Calculated properties

| compound | space group | method | remark | formation energy [eV/atom] |
|---|---|---|---|---|
| NiVSbO6 | Cc, monoclinic | PBE | not the ground state; doubtful: it includes the strain energy of another functional's geometry | -1.46 |
| Sr2CdCr2O7 | C2/c, monoclinic | PBE+U | - | -2.32 |
| RuCu | C2/m | revTPSS | doubtful: it includes the strain energy of another functional's geometry | 0.24 |
| WHf2SiO8 | Imm2, orthorhombic | PBE | doubtful: it includes the strain energy of another functional's geometry | -2.69 |
| In2Ga2AlAs5 | C2 | MACE-MPA-0 (machine-learned potential) | - | -0.32 |
| Pt2IrNiSi4 | Pm, monoclinic | PBE | doubtful: it includes the strain energy of another functional's geometry | -0.65 |
| TiCr3N2 | Imm2 | PBEsol | - | -0.71 |
| LaCeCu2Sn2 | P-3m1, trigonal | MACE-MPA-0 (machine-learned potential) | - | -0.54 |
| Hf2TiRuN4 | Pmmm, orthorhombic | PBE | - | -1.17 |
| Co3Cu3Sb2 | P-4m2 | PBEsol | - | 0.15 |
| Mg4Cu4S5Se3 | R3m, rhombohedral | PBEsol | - | -0.66 |
| SiGe | I-4m2, tetragonal | PBE | - | 0.32 |
| In3B2AlSb6 | C222 | PBE+D3 | doubtful: it includes the strain energy of another functional's geometry | 0.20 |
| Ta2W2CN3 | P3m1, trigonal | MACE-MPA-0 (machine-learned potential) | - | -0.52 |
| ScYN2 | P4/mmm, tetragonal | r²SCAN | - | -2.03 |
| PbGe7 | P3m1, trigonal | LDA | - | 0.13 |